When gaseous GaH2(NHMe) (name: dihydrido(methylamido)gallium) is calculated with binary-encounter-Bethe (BEB) theory on G0W0 levels//ωB97X-D3(BJ) (remark: not checked against measurements), the total EI cross section (70 eV) is 9.65 Å², the total EI cross section (100 eV) is 9.43 Å², the total EI cross section (200 eV) is 7.68 Å², the total EI cross section (500 eV) is 4.74 Å² and the total EI cross section (1000 eV) is 2.98 Å². We ran binary-encounter-Bethe (BEB) theory on G0W0 levels//ωB97X-D3(BJ) on gaseous MoCl4(OEt) (name: tetrachloro(ethoxo)molybdenum) (remark: not checked against measurements) and found that its total EI cross section (70 eV) is 26.1 Å², its total EI cross section (100 eV) is 25.2 Å², its total EI cross section (200 eV) is 19.8 Å², its total EI cross section (500 eV) is 11.5 Å² and its total EI cross section (1000 eV) is 6.96 Å². We ran binary-encounter-Bethe (BEB) theory on G0W0 levels//ωB97X-D3(BJ) on gaseous tmeda (name: tetramethylethylenediamine) (remark: not checked against measurements) and found that its total EI cross section (70 eV) is 23.0 Å², its total EI cross section (100 eV) is 22.4 Å², its total EI cross section (200 eV) is 17.7 Å², its total EI cross section (500 eV) is 10.4 Å² and its total EI cross section (1000 eV) is 6.27 Å². We ran binary-encounter-Bethe (BEB) theory on G0W0 levels//ωB97X-D3(BJ) on gaseous SnH3(tBu) (name: (tert-butyl)trihydridotin) (remark: not checked against measurements) and found that its total EI cross section (70 eV) is 17.2 Å², its total EI cross section (100 eV) is 16.3 Å², its total EI cross section (200 eV) is 12.5 Å², its total EI cross section (500 eV) is 7.10 Å² and its total EI cross section (1000 eV) is 4.25 Å². When gaseous TiOBr (name: bromooxotitanium) is calculated with binary-encounter-Bethe (BEB) theory on G0W0 levels//ωB97X-D3(BJ) (remark: not checked against measurements), the total EI cross section (70 eV) is 10.0 Å², the total EI cross section (100 eV) is 9.72 Å², the total EI cross section (200 eV) is 7.75 Å², the total EI cross section (500 eV) is 4.60 Å² and the total EI cross section (1000 eV) is 2.80 Å². When gaseous IrCl(OH) (name: chloro(hydroxo)iridium) is calculated with binary-encounter-Bethe (BEB) theory on G0W0 levels//ωB97X-D3(BJ) (remark: not checked against measurements), the total EI cross section (70 eV) is 11.6 Å², the total EI cross section (100 eV) is 11.3 Å², the total EI cross section (200 eV) is 9.15 Å², the total EI cross section (500 eV) is 5.46 Å² and the total EI cross section (1000 eV) is 3.34 Å². We ran binary-encounter-Bethe (BEB) theory on Hartree-Fock orbitals with an ωB97M-V threshold on gaseous Ti(OMe)4(AsH3) (name: (arsine)tetramethoxotitanium) (remark: not checked against measurements) and found that its total EI cross section (70 eV) is 24.6 Å², its total EI cross section (100 eV) is 24.4 Å², its total EI cross section (200 eV) is 20.0 Å², its total EI cross section (500 eV) is 12.0 Å² and its total EI cross section (1000 eV) is 7.35 Å². When gaseous RuO2I (name: iododioxoruthenium) is calculated with binary-encounter-Bethe (BEB) theory on G0W0 levels//ωB97X-D3(BJ) (remark: not checked against measurements), the total EI cross section (70 eV) is 12.7 Å², the total EI cross section (100 eV) is 12.5 Å², the total EI cross section (200 eV) is 10.1 Å², the total EI cross section (500 eV) is 6.08 Å² and the total EI cross section (1000 eV) is 3.72 Å². We ran binary-encounter-Bethe (BEB) theory on G0W0 levels//ωB97X-D3(BJ) on gaseous Bi(vinyl)3 (name: trivinylbismuth) (remark: not checked against measurements) and found that its total EI cross section (70 eV) is 21.4 Å², its total EI cross section (100 eV) is 20.3 Å², its total EI cross section (200 eV) is 15.5 Å², its total EI cross section (500 eV) is 8.82 Å² and its total EI cross section (1000 eV) is 5.28 Å². When gaseous Zr(SMe)4 (name: tetrakis(methanethiolato)zirconium) is calculated with binary-encounter-Bethe (BEB) theory on G0W0 levels//ωB97X-D3(BJ) (remark: not checked against measurements), the total EI cross section (70 eV) is 34.3 Å², the total EI cross section (100 eV) is 32.3 Å², the total EI cross section (200 eV) is 24.5 Å², the total EI cross section (500 eV) is 13.8 Å² and the total EI cross section (1000 eV) is 8.26 Å². We ran binary-encounter-Bethe (BEB) theory on G0W0 levels//ωB97X-D3(BJ) on gaseous LaCl2(NEt2) (name: dichloro(diethylamido)lanthanum) (remark: not checked against measurements) and found that its total EI cross section (70 eV) is 27.1 Å², its total EI cross section (100 eV) is 26.0 Å², its total EI cross section (200 eV) is 20.2 Å², its total EI cross section (500 eV) is 11.6 Å² and its total EI cross section (1000 eV) is 6.98 Å². We ran binary-encounter-Bethe (BEB) theory on G0W0 levels//ωB97X-D3(BJ) on gaseous SeI2 (name: selenium diiodide) (remark: not checked against measurements) and found that its total EI cross section (70 eV) is 15.3 Å², its total EI cross section (100 eV) is 13.9 Å², its total EI cross section (200 eV) is 9.96 Å², its total EI cross section (500 eV) is 5.40 Å² and its total EI cross section (1000 eV) is 3.17 Å². We ran binary-encounter-Bethe (BEB) theory on G0W0 levels//ωB97X-D3(BJ) on gaseous ZnH(iPr) (name: hydrido(isopropyl)zinc) (remark: not checked against measurements) and found that its total EI cross section (70 eV) is 12.5 Å², its total EI cross section (100 eV) is 12.3 Å², its total EI cross section (200 eV) is 10.1 Å², its total EI cross section (500 eV) is 6.26 Å² and its total EI cross section (1000 eV) is 3.93 Å². We ran binary-encounter-Bethe (BEB) theory on G0W0 levels//ωB97X-D3(BJ) on gaseous ZnMe2(NCMe) (name: (acetonitrile)dimethylzinc) (remark: not checked against measurements) and found that its total EI cross section (70 eV) is 16.4 Å², its total EI cross section (100 eV) is 16.2 Å², its total EI cross section (200 eV) is 13.4 Å², its total EI cross section (500 eV) is 8.32 Å² and its total EI cross section (1000 eV) is 5.21 Å². We ran binary-encounter-Bethe (BEB) theory on G0W0 levels//ωB97X-D3(BJ) on gaseous ScMe3 (name: trimethylscandium) (remark: not checked against measurements) and found that its total EI cross section (70 eV) is 14.9 Å², its total EI cross section (100 eV) is 14.3 Å², its total EI cross section (200 eV) is 11.1 Å², its total EI cross section (500 eV) is 6.37 Å² and its total EI cross section (1000 eV) is 3.84 Å². When gaseous LaCl2(NHMe) (name: dichloro(methylamido)lanthanum) is calculated with binary-encounter-Bethe (BEB) theory on G0W0 levels//ωB97X-D3(BJ) (remark: not checked against measurements), the total EI cross section (70 eV) is 18.7 Å², the total EI cross section (100 eV) is 17.8 Å², the total EI cross section (200 eV) is 13.8 Å², the total EI cross section (500 eV) is 7.88 Å² and the total EI cross section (1000 eV) is 4.73 Å².